Computed values

Calculations on K₂MnZr₃S₈ (space group R3m, No. 160) with r2SCAN+rVV10 yield an energy above the ground-state hull of 21 meV/atom, an atomisation energy per atom of 5.10 eV atom⁻¹ and a density of 2.95 g/cm^3.
Calculations on Ti5Mn4Pt (space group P4/mmm) with r2SCAN yield a logarithmic derivative of the magnetic moment with respect to volume of 5.41 and an inverse volume compressibility of 127 GPa.
Calculations on In₄GeS₄ (space group Pa-3, No. 205) with r2SCAN yield an elastic constant C11 of 50.8 GPa, an elastic constant C12 of 23.8 GPa and an elastic constant C44 of 24.8 GPa.
Calculations on Ni₉Sb₂As (space group P4/mmm, No. 123) with r2SCAN yield a ħω_p of 3.59 eV, a v_F,rms of 2.51 ×10⁵ m/s, a λ × ρ_0 of 10.9 ×10⁻¹⁶ Ω m², a plasma frequency along the direction where it is lowest of 3.19 eV, a maximum plasma energy ħω_p of 3.77 eV and a figure of merit ρλ along the optimal transport axis of 9.79 ×10⁻¹⁶ Ω m².
With r2SCAN, we obtain for Nb₂Pd₉Ga (space group P4/mmm, No. 123) a ΔH_f of -0.43 eV atom⁻¹.
With r2SCAN+rVV10, we obtain for C13H9Cu2IN4 (space group P21/m) a zz component of the Cu electric-field-gradient tensor in its principal axis system of 11.6 ×10²¹ V/m², an electric field gradient asymmetry η at the copper nucleus of 0.98, an unsigned quadrupole coupling constant (QCC) of Cu of 61.6 MHz, a highest zero-field quadrupole resonance frequency of the Cu nuclei of 35.4 MHz, a zz component of the I electric-field-gradient tensor in its principal axis system of -16.5 ×10²¹ V/m² and an electric field gradient asymmetry η at the iodine nucleus of 0.88.
With r2SCAN, we obtain for NiPt2Cu2 (space group C2/m) a local magnetic moment on Ni of 0.86 Bohr magnetons and a local magnetic moment on Pt of 0.18 Bohr magnetons.
Calculations on SrLaNi₂ (space group Amm2, No. 38) with r2SCAN yield a ħω_p of 2.94 eV, a v_F,rms of 3.08 ×10⁵ m/s, a λ × ρ_0 of 18.9 ×10⁻¹⁶ Ω m², a plasma frequency along the direction where it is lowest of 2.24 eV, a maximum plasma energy ħω_p of 3.26 eV and a figure of merit ρλ along the optimal transport axis of 15.4 ×10⁻¹⁶ Ω m².
With GW (G₀W₀@r2SCAN), we obtain for As₂Se₃ (space group R-3m, No. 166) a theoretical VBM–CBM gap of 0.75 eV. Experiment gives As2Se3 (amorphous) an optical gap of 1.8 eV (approximate).
Calculations on Fr₂KYbI₆ (space group Fm-3m, No. 225) with r2SCAN+rVV10 yield a shortest Yb–I distance of 2.97 Å, a shortest K–I distance of 3.27 Å and a shortest Fr–I distance of 4.41 Å.
With r2SCAN, we obtain for CsTlTiF6 (space group P312) a zz component of the Cs electric-field-gradient tensor in its principal axis system of 1.11 ×10²¹ V/m², an electric field gradient asymmetry η at the cesium nucleus of 0.00, an unsigned quadrupole coupling constant (QCC) of Cs of 0.092 MHz, a highest zero-field quadrupole resonance frequency of the Cs nuclei of 0.020 MHz, a zz component of the Tl electric-field-gradient tensor in its principal axis system of 10.4 ×10²¹ V/m² and an electric field gradient asymmetry η at the thallium nucleus of 0.00.
With r2SCAN, we obtain for Sr2Mg3Pd2 (space group C2/m) an ε_1 at 633 nm of -10 and an imaginary dielectric function ε_2(633 nm) of 7.4.
Calculations on Rb₂MnZr₃O₈ (space group R3m, No. 160) with r2SCAN+U yield an electron effective mass for density of states calculations of 4.1 m_e, a N_c at 300 K of 2.1e+20 cm⁻³, an energy offset of the next same-spin conduction band of 0.00 eV, a hole mass of 5.9 m_e, a hole DOS effective mass of 9.5 m_e and an effective density of states in the valence band at 300 K of 7.3e+20 cm⁻³.
Calculations on Tl₂TeI₆ (space group P2₁/c, No. 14) with r2SCAN with spin–orbit coupling yield a valence-band spin splitting Δ_v of 0.00 meV, a k-linear spin-splitting coefficient of the valence band of 0.00 eV Å, a conduction-band spin splitting of 0.00 meV and a conduction-band spin-splitting coefficient α of 0.00 eV Å.
With r2SCAN, we obtain for AgCO2N3 (space group Pbcm) an electron effective mass of 2.50 m_e.
With HSE06, we obtain for Rb₂NbCl₄F₂ (space group C2/m, No. 12) a highest Nb on-site moment magnitude within atom-centered spheres of 0.42 Bohr magnetons.